First-principles data

We ran r²SCAN+rVV10 on Hg4Te3S [P-4m2] and found that its density is 7.82 g/cm³, its energy above competing phases is 30 meV/atom, its cohesive energy is 1.85 eV/atom and its states at Fermi level is 0.01 per eV per atom. We ran r²SCAN on Ba3Sb2O6 [P-1] and found that its density is 5.57 g/cm³, its energy above competing phases is -35 meV/atom and its cohesive energy is 4.97 eV/atom. When CaCuSn3 [I4mm] is calculated with r²SCAN, the density is 6.09 g/cm³, the energy above competing phases is 100 meV/atom, the cohesive energy is 3.39 eV/atom and the states at Fermi level is 0.27 per eV per atom. We ran r²SCAN+rVV10 on Sc5Se4 [I4/m] (no spin) and found that its density is 4.68 g/cm³, its cohesive energy is 5.12 eV/atom and its states at Fermi level is 0.66 per eV per atom. We ran r²SCAN on ZrPtGe2 [P4/nmm] and found that its density is 10.30 g/cm³, its energy above competing phases is 188 meV/atom, its cohesive energy is 5.44 eV/atom and its states at Fermi level is 0.47 per eV per atom. When Rh6Ti5Ge [P2/m] is calculated with r²SCAN, the density is 8.86 g/cm³, the energy above competing phases is 23 meV/atom, the cohesive energy is 5.81 eV/atom and the states at Fermi level is 0.35 per eV per atom. When FeBaF5 [P2_12_12_1] is calculated with r²SCAN+rVV10, the density is 4.95 g/cm³, the energy above competing phases is -23 meV/atom and the cohesive energy is 5.04 eV/atom. In experiments on FeBaF5 (phase not stated), the density is 4.52 g/cm³ (tetragonal, calculated from X-ray cell, X-ray density). We ran r²SCAN+rVV10 on TmRbBr4 [C2/c] and found that its density is 3.67 g/cm³ and its energy above competing phases is 48 meV/atom. We ran r²SCAN on alpha-ThSi2-type CaSi2 (no spin) and found that its density is 2.61 g/cm³, its cohesive energy is 4.21 eV/atom and its states at Fermi level is 0.252 per eV per atom. Experimentally, CaSi2 (α-ThSi2 type, I41/amd) has a density of 2.58 g/cm³ (high-pressure high-temperature synthesised form, X-ray diffraction). When Hf5Ge3C [P6_3/mcm] (no spin) is calculated with r²SCAN, the density is 12.16 g/cm³, the cohesive energy is 6.53 eV/atom and the states at Fermi level is 0.513 per eV per atom. We ran r²SCAN on Ir8As23N [Pm] and found that its density is 9.01 g/cm³, its energy above competing phases is 99 meV/atom and its cohesive energy is 4.38 eV/atom. When HfSe3 [P2_1/m] is calculated with r²SCAN+rVV10, the density is 7.30 g/cm³, the energy above competing phases is -14 meV/atom and the cohesive energy is 4.87 eV/atom. When ilmenite-type TiZnO3 is calculated with r²SCAN, the density is 5.19 g/cm³, the energy above competing phases is 8 meV/atom and the cohesive energy is 5.57 eV/atom. In experiments on it, the density is 5.12 g/cm³ (298 K). When Al2MgO4 spinel is calculated with DFT-LDA, the density is 3.66 g/cm³ and the energy above competing phases is -30 meV/atom. When Al2MgO4 (Fd-3m) is measured, the density is 3.58 g/cm³ (293 K). We ran r²SCAN on Cr4KO8 [I4/m] and found that its density is 4.47 g/cm³, its energy above competing phases is -2 meV/atom, its cohesive energy is 5.16 eV/atom and its states at Fermi level is 0.24 per eV per atom. We ran r²SCAN on Co2SiO4 [Pnma] and found that its density is 4.77 g/cm³, its energy above competing phases is 47 meV/atom and its cohesive energy is 5.54 eV/atom. When it is measured, the density is 4.63 g/cm³. We ran r²SCAN on Ti6B [P-31m] and found that its density is 4.33 g/cm³, its cohesive energy is 4.92 eV/atom and its states at Fermi level is 1.277 per eV per atom. We ran r²SCAN0 on Ba16O15S [Im-3m] and found that its density is 5.89 g/cm³ and its energy above competing phases is 38 meV/atom. We ran r²SCAN on Mn5Co6Ge [Immm] and found that its density is 8.46 g/cm³, its energy above competing phases is 45 meV/atom, its cohesive energy is 4.19 eV/atom and its states at Fermi level is 0.52 per eV per atom. We ran r²SCAN on Hf8GeSi7 [P-1] and found that its density is 10.32 g/cm³, its energy above competing phases is 3 meV/atom, its cohesive energy is 6.30 eV/atom and its states at Fermi level is 0.19 per eV per atom. We ran r²SCAN on CaVF5 [C2/c] and found that its density is 3.05 g/cm³, its energy above competing phases is 0 meV/atom and its cohesive energy is 5.29 eV/atom. When Ti3Te2 [I4/mmm] is calculated with r²SCAN, the density is 5.79 g/cm³, the energy above competing phases is 76 meV/atom, the cohesive energy is 4.35 eV/atom and the states at Fermi level is 0.64 per eV per atom. We ran r²SCAN+rVV10 on In3AlN4 [Cm] and found that its density is 6.31 g/cm³, its energy above competing phases is 66 meV/atom and its cohesive energy is 4.32 eV/atom. We ran r²SCAN on Sn2Ga6Co [P-62m] and found that its density is 7.01 g/cm³, its energy above competing phases is 125 meV/atom, its cohesive energy is 3.10 eV/atom and its states at Fermi level is 0.32 per eV per atom. When La3Pd5Si [Imma] is calculated with r²SCAN+rVV10, the density is 8.70 g/cm³, the energy above competing phases is -3 meV/atom, the cohesive energy is 5.32 eV/atom and the states at Fermi level is 0.47 per eV per atom. When Ga11Si36BC36N12 [Cm] is calculated with r²SCAN, the density is 3.97 g/cm³, the energy above competing phases is 65 meV/atom and the cohesive energy is 5.98 eV/atom. When ZrBaN2 [P4/nmm] is calculated with r²SCAN, the density is 5.83 g/cm³, the energy above competing phases is -136 meV/atom and the cohesive energy is 5.86 eV/atom. When Ti7Mg2O15 [P2_1/m] is calculated with r²SCAN, the density is 3.77 g/cm³, the energy above competing phases is -1 meV/atom, the cohesive energy is 6.55 eV/atom and the states at Fermi level is 0.17 per eV per atom. When Ga3Co10La [Fmm2] is calculated with r²SCAN, the density is 8.38 g/cm³, the energy above competing phases is 74 meV/atom, the cohesive energy is 4.39 eV/atom and the states at Fermi level is 0.76 per eV per atom. When Li2TeCl6 [P-31m] is calculated with r²SCAN+rVV10, the density is 2.84 g/cm³, the energy above competing phases is 8 meV/atom and the cohesive energy is 2.88 eV/atom. We ran r²SCAN on Na2MoO4 [Fd-3m] and found that its density is 3.67 g/cm³, its energy above competing phases is -103 meV/atom and its cohesive energy is 4.97 eV/atom. Measurements on Na2MoO4 (Fd-3m) find a density of 3.6 g/cm³ (cubic, H1_1 type). We ran r²SCAN+rVV10 on Dy2O2S [P-3m1] and found that its density is 7.96 g/cm³ and its energy above competing phases is -119 meV/atom. Experiment gives Dy2O2S (P-3m1) a density of 7.88 g/cm³ (X-ray).